{"compound": "O solutes at the asymmetric Σ75 52.2° (3 -4 0)/(2 -11 10) interface in fcc Cu", "system": "lowest-energy configuration from the search, coverage 2.09 nm⁻²", "method": "GGA-PBEsol", "remark": "not checked against measurements; the solute changed the boundary's structure", "segregation energy from its most stable site in bulk Cu (negative if bound) (mean per solute atom) [eV]": -1.29}